At the DFT-PBE level, WMoSi4 (C2/m) shows a minimum atomic pair distance r$_{min}$ of 2.600 Å.
According to MS2, a sheet of VCrBr3Cl3 (remark: doubtful: it includes the strain energy of another functional's geometry) has a formation enthalpy of -1.30 eV atom⁻¹.
At the PBEsol+U level, Al substituting for Ni in NiZrF6 (Fm-3m) (1 in 4) shows a total spin magnetic moment of the cell of 5 μB and a maximum spin magnetic moment on a single atom of 1.590 μB.
At the rev-vdW-DF2 level, an In-on-Zr substitution ($\mathrm{In_{Zr}}$) in zirconium tin selenide (ZrSnSe$_4$) (P$\bar{3}$m1, No. 164) (doped with 25% indium) shows a computed highest occupied to lowest unoccupied eigenvalue gap of 0.000 eV.
According to DFT-PBEsol, the (11-20) surface of TlBiTe2 (R-3m) (9.0 Å film) has an E$_{vac}$ − E$_{CBM}$ of 3.91 eV.
According to DFT-PBE, F substituting for O (3-fold site) in SnSiO4 (Cmmm) (1 in 16) has a ΔE$_{sub}$ of 1.25 eV.
According to hybrid DFT (HSE06), manganese nickel fluoride (MnNi$_3$F$_8$) (P2/m, No. 10) has a computed largest gap near E$_F$ of 4.133 eV, a computed highest occupied to lowest unoccupied eigenvalue gap of 4.133 eV and a maximum spin magnetic moment on a single atom of 4.613 μB.
According to PBE+D3(BJ), an atomically thin sheet of Hf1 S1 Te1 (P3m1, No. 156) (1 layer thick) has a workfunction of 4.73 eV.
According to HSE06@PBE, a neutral O vacancy defect ($\mathrm{Vac_{O}}$) (site 5 of 6) in Ge1 Mg4 O8 Si1 (Ima2, No. 46) (calculated in a cell of 28 atoms) has a computed largest gap near E$_F$ of 3.196 eV and a computed highest occupied to lowest unoccupied eigenvalue gap of 1.648 eV.
At the DFT (LDA) level, I substituting for Se (next to 3 Bi) in MnBi2Se2Te2 (P1) (1 in 8) (remark: doubtful) shows a total spin magnetic moment of the cell of 0.021 μB and a maximum spin magnetic moment on a single atom of 4.532 μB.
At the PET-OMat-S+D3(BJ) (machine-learned potential) level, S3 Se1 W2 (Pm, No. 6) shows a formation enthalpy of -0.85 eV atom⁻¹.
According to rev-vdW-DF2, Bi2 Ga1 Sb1 Te6 (Cm, No. 8) (remark: doubtful) has an average DOS within approximately ±0.2 eV of the Fermi level of 0.156 states/eV per atom.
At the DFT-PBE level, a neutral Si vacancy (site 5 of 5) in Si5GeN8 (Pm) (28-atom cell) (remark: doubtful) shows a maximum spin magnetic moment on a single atom of 0.644 μB.
According to DFT-PBEsol, Ge1 Mg4 Si1(11$\bar{2}$0) surface (R$\bar{3}$m, No. 166) (slab thickness = 11.2 Å) has an avg. NN distance r$_{NN}$ of 2.708 Å, a film thickness (nucleus to nucleus) of 9.191 Å and a minimum atomic pair distance r$_{min}$ of 2.665 Å.
In the lab, bulk GaP0.5As0.5 (alloy, F-43m) shows a band gap of 2.05 eV. At the HSE06@PBE level, CuPt-ordered Ga$_2$PAs(11$\bar{2}$0) surface (slab thickness = 4.0 Å) shows a computed E$_{gap}$ of 2.44 eV.
At the PBE+U level, the neutral vacancy ($\mathrm{Vac_{Se}}$) in selenium (P3$_1$21, No. 152) (calculated in a cell of 27 atoms) (remark: doubtful: the moment doesn't fit the electron count, so bands are partly filled on this k-mesh) shows a total spin magnetic moment of the cell of 0.503 μB and a maximum spin magnetic moment on a single atom of 0.060 μB.
According to PET-OMat-S (machine-learned potential), sodium iron arsenide(100) surface (P4/nmm, No. 129) (slab thickness = 7.7 Å) has an E$_{surf}$ of 0.67 J/m².
At the rev-vdW-DF2 level, an atomically thin sheet of 1T-germanium diiodide (1 layer thick) shows an avg. NN distance r$_{NN}$ of 3.018 Å, a vertical distance between the top and bottom atoms of 3.532 Å and an a-axis length of 4.239 Å.
At the DFT-PBE level, a Sn-on-In substitution ($\mathrm{Sn_{In}}$) in indium vanadate-III (doped with 16.7% tin) shows a maximum spin magnetic moment on a single atom of 0.240 μB.
According to DFT-PBEsol, the (100) facet of gallium aluminum oxide (GaAlO$_3$) (Pmn2$_1$, No. 31) (slab thickness = 10.7 Å) (remark: doubtful: the cells may differ in a second way, such as a distortion that only some of them made, so their differences needn't come from the stated change) has an ionization potential of 6.94 eV.
According to DFT (r2SCAN), neutral antisite B on the P sublattice ($\mathrm{B_{P}}$) in boron subphosphide (R$\bar{3}$m, No. 166) (calculated in a cell of 28 atoms) (remark: doubtful: the moment doesn't fit the electron count, so bands are partly filled on this k-mesh) has a total spin magnetic moment of the cell of 1.151 μB and a maximum spin magnetic moment on a single atom of 0.193 μB.
At the DFT (LDA) level, a neutral Si vacancy defect ($\mathrm{Vac_{Si}}$) in Ge1 Si1 (Pmma, No. 51) (biaxially strained by +3% in the (010) plane ({110} in cubic notation), cell of 32 atoms) (remark: doubtful) shows a total spin magnetic moment of the cell of 0.312 μB and a maximum spin magnetic moment on a single atom of 0.111 μB.
At the DFT-PBE level, the (10-10) surface of InGaS3 (R32) (7.4 Å film) shows an E$_{surf}$ of 0.01 J/m².
According to PBE+D3(BJ), an atomically thin sheet of Br1 P1 V1 (P3m1, No. 156) (1 layer thick) (remark: doubtful) has a workfunction of 5.08 eV.